Formula & Symmetry & Method & Result \\
\hline
SrCuAsF & P4/nmm & PET-MAD-S 1.6 (machine-learned potential) & elastic constant C44 39.92 GPa; Poisson's ratio (Hill average) 0.322; longitudinal speed of sound in a polycrystal 4.359 km/s; transverse speed of sound in a polycrystal 2.233 km/s; elastic Debye temperature 283.3 K \\
tetragonal WCo$_{3}$Al$_{2}$ & #123 & PET-OMat-S (machine-learned potential) & elastic constant C44 159.2 GPa; Poisson's ratio (Hill average) 0.252; longitudinal speed of sound in a polycrystal 6.194 km/s; transverse speed of sound in a polycrystal 3.567 km/s; elastic Debye temperature 513.9 K \\
tetragonal Ca$_{5}$Ag$_{4}$Zn & #123 & MACE-MPA-0 (machine-learned potential) & elastic constant C44 20.90 GPa; Poisson's ratio (Hill average) 0.254; longitudinal speed of sound in a polycrystal 3.530 km/s; transverse speed of sound in a polycrystal 2.026 km/s; elastic Debye temperature 227.1 K \\
hexagonal K$_{6}$AsBi & #187 & PET-OMat-S (machine-learned potential) & elastic constant C44 4.34 GPa; Poisson's ratio (Hill average) 0.291; longitudinal speed of sound in a polycrystal 2.667 km/s; transverse speed of sound in a polycrystal 1.447 km/s; elastic Debye temperature 137.3 K \\
tetragonal Fe$_{2}$Pt$_{3}$Ni & #123 & EAM (force field) & elastic constant C44 87.90 GPa; Poisson's ratio (Hill average) 0.379; longitudinal speed of sound in a polycrystal 4.182 km/s; transverse speed of sound in a polycrystal 1.844 km/s; elastic Debye temperature 265.2 K \\
tetragonal HfPd$_{4}$Zn$_{5}$ & #123 & PET-MAD-S 1.6 (machine-learned potential) & elastic constant C44 80.67 GPa; Poisson's ratio (Hill average) 0.384 \\
trigonal TaMoAs$_{2}$ & #164 & MACE-MPA-0 (machine-learned potential) & elastic constant C44 166.7 GPa; Poisson's ratio (Hill average) 0.264; longitudinal speed of sound in a polycrystal 5.448 km/s; transverse speed of sound in a polycrystal 3.083 km/s; elastic Debye temperature 399.8 K \\
rhombohedral NiAgCu$_{2}$ & #160 & EAM (force field) & elastic constant C44 30.72 GPa; Poisson's ratio (Hill average) 0.379; longitudinal speed of sound in a polycrystal 4.164 km/s; transverse speed of sound in a polycrystal 1.837 km/s; elastic Debye temperature 260.5 K \\
trigonal InAlPSb & #156 & PET-MAD-S 1.6 (machine-learned potential) & elastic constant C44 22.74 GPa; Poisson's ratio (Hill average) 0.288; Vickers hardness (empirical estimate) 4.230 GPa; longitudinal speed of sound in a polycrystal 4.597 km/s; transverse speed of sound in a polycrystal 2.509 km/s; elastic Debye temperature 276.1 K \\
rhombohedral Al$_{5}$PAsSb$_{3}$ & #160 & MACE-MPA-0 (machine-learned potential) & elastic constant C44 25.04 GPa; Poisson's ratio (Hill average) 0.306; Vickers hardness (empirical estimate) 4.129 GPa; longitudinal speed of sound in a polycrystal 5.070 km/s; transverse speed of sound in a polycrystal 2.678 km/s; elastic Debye temperature 299.4 K \\
CdZn3Se2Te2 & R3m & PET-OMat-S (machine-learned potential) & elastic constant C44 17.28 GPa; Poisson's ratio (Hill average) 0.302; longitudinal speed of sound in a polycrystal 3.660 km/s; transverse speed of sound in a polycrystal 1.948 km/s; elastic Debye temperature 213.1 K \\
trigonal Mg$_{6}$Pt$_{2}$Ag & #164 & SevenNet-0 (machine-learned potential) & elastic constant C44 11.60 GPa; Poisson's ratio (Hill average) 0.429; longitudinal speed of sound in a polycrystal 3.669 km/s; transverse speed of sound in a polycrystal 1.291 km/s; elastic Debye temperature 167.2 K \\